First-principles data

TiOsGe (Ima2), r2SCAN-optimized geometry with lattice parameters c < a < b
functional: LAK
ballistic-limit conductance per cross-sectional area, current crossing the (111) plane: 0.157 ×10¹⁵ S/m²

wurtzite zinc oxide, Mg–vacancy complex (Mg_{Zn}–V_{Zn}), charge 0, spin 1, about C1 symmetry, nucleus: O with 3 Zn at 2.01 Å, with the most spin
functional: PBEsol on HSE06 geometries
¹⁷O A_iso: -8.64 MHz
¹⁷O anisotropic HFCC A_aniso (A∥ = A_iso + 2A_aniso): -28.0 MHz
¹⁷O quadrupole coupling constant: -2.79 MHz
net spin within the atom's Voronoi cell: 0.410 electrons

Cu (copper) (Fm3̄m), complex of an interstitial B atom and a substitutional F_Cu defect, 108-atom host supercell
functional: RPBE on rescaled r2SCAN geometries
remark: not checked against measurements; the lone B has another site of nearly the same energy; the interaction reaches far, so further shells and periodic images may matter; only an order of magnitude, with no vibrational entropy
log₁₀ K_pair at 100 °C (dilute-limit equilibrium ratio of pair concentration to the product of isolated-solute concentrations, all per host atom): 10.6
log₁₀ K_pair at 400 °C (dilute-limit equilibrium ratio of pair concentration to the product of isolated-solute concentrations, all per host atom): 5.6

4H-silicon carbide, Ta dopant on a C site (Ta_{C}), polytype 4H, site C(k), defect charge +1, Ta off-site after relaxation, defect density 1e20 cm^-3, scattering by free carriers excluded, direction-averaged
functional: r2SCAN + T-matrix and Boltzmann transport
remark: this method missed its lab check on dopants that give free carriers; the defect's scattering is probably a little low
κL (300 K, defect IFC perturbation only): 197 W m-1 K-1